Computed values

compound	space group	functional	remark	mixing energy relative to CaTe and MgTe in the Fm-3m structure [meV/atom]
CaMgTe2	P4/mmm	DFT-LDA	doubtful: it includes the strain energy of another functional's geometry	38.98